crystal	symmetry	system	functional	remark	result
Ag grain-boundary diffusion in fcc Rh along the Σ5 (210)[001] symmetric tilt boundary	-	-	RPBE	the same calculation in r2SCAN missed its lab check	Q along [001] (formation + migration) 2.35 eV; Q along [1-20] (formation + migration) 2.54 eV; minimum activation energy over directions, referenced to bulk diffusion -0.85 eV; difference between grain-boundary and bulk activation energies plus segregation energy (lowest-barrier direction) -1.63 eV
Si<sub>3</sub>H<sub>8</sub>* → SiH<sub>3</sub>SiH<sub>2</sub>SiH<sub>2</sub>* + H* on Si-terminated C54-TiSi<sub>2</sub>(111) with 15.4 F/nm² preadsorbed	-	1.36 nm² surface supercell	rev-vdW-DF2	this method missed its lab check on clean surfaces' barriers; the layer has a lower arrangement that the search missed; the surface itself rearranges; counts from the reactant's rearranged layer; may include a further rebuilding of the surface	apparent activation barrier, referenced to the gas-phase reactant 1.12 eV
surface reaction Ir(CH<sub>2</sub>CHCH<sub>2</sub>)(CO)<sub>3</sub>_ads → Ir(CH<sub>2</sub>CHCH)(CO)<sub>3</sub>_ads + H_ads on Ir(211) with 7.7 × 10¹⁴ cm⁻² of preadsorbed O	-	1.82 nm² surface supercell	r²SCAN+rVV10//rev-vdW-DF2	the same calculation in rev-vdW-DF2 missed its lab check on clean surfaces' barriers; an adsorbed state may be short-lived; it may split as it lands; a lower path, on which other bonds change too, may exist; the path may rise further; only an estimate, as no saddle converged	intrinsic activation energy of the surface step, from the adsorbed reactant 0.75 eV
zb-ZnS(110), bare	-	etch step *Zn + *SH + HCl(g) → *Zn-Cl + H2S(g) (HCl turning SH into H2S; once the site has reacted with 1 HCl), surface unit cell of 1.22 nm²	ωB97M-V//r²SCAN+rVV10	not checked against measurements	adsorption energy before reaction (negative if bound) -0.55 eV; energy of the separated products relative to the separated reactants 0.27 eV
w-AlN	-	Hf on the Al site neighboring Zr on the Al site (Hf<sub>Al</sub>–Zr<sub>Al</sub>), charge 0, spin 1, about Cs symmetry, nucleus: Al with 4 N at 1.87 to 1.92 Å, 4.67 Å from the atom with the most spin	PBEsol on HSE06 geometries	the ground state is unsure; the isotropic part lacks core polarization	isotropic hyperfine parameter a for ²⁷Al 9.05 MHz; ²⁷Al dipolar hyperfine coupling b (A<sub>∥</sub> = a<sub>iso</sub> + 2b) 0.36 MHz
amorphous indium gallium oxide with an atomic In:Ga ratio of 1:1	-	Ga atom (bonded to 5 O at 1.85 to 2.06 Å), defect-free, melt-quenched sample 8	HSE06 on r²SCAN geometries	such values missed their lab check; a learned potential made the glass	⁷¹Ga quadrupolar coupling constant C_Q 10.4 MHz
cubic Y2O3	Ia-3	Sc migration by the vacancy mechanism, path: the lowest for long-range travel, on Y's site, paired with a vacancy of Y, charge -3	PBEsol	a rival form or path lies close; not checked against measurements	minimum eigenvalue of ΔP<sub>ij</sub> = P<sub>ij</sub>(saddle) − ⟨P<sub>ij</sub>(ground state)⟩, averaged over orientations, P being the elastic dipole tensor (positive for expansion) 1.4 eV; intermediate principal component of the activation elastic dipole, saddle point minus orientation-averaged ground state (positive if it expands the crystal) 9.5 eV; largest principal value of the saddle-point elastic dipole tensor relative to the orientationally averaged ground-state dipole tensor (positive for lattice expansion) 17.0 eV
zinc substituting for hafnium near the interface of amorphous HfO<sub>2</sub> on amorphous In<sub>3</sub>GaZn<sub>2</sub>O<sub>8</sub>	-	d = 2.0 Å from interface 1 into a-HfO<sub>2</sub>, local coordination 8 × O	HISS	one site in one model; a metastable level in HSE06; includes a wider rearrangement of the stack; not converged with the cell's size; the same calculation in HSE06 missed its lab check	ε(-1/-2) − E<sub>VBM</sub>, a-In<sub>3</sub>GaZn<sub>2</sub>O<sub>8</sub> 1.83 eV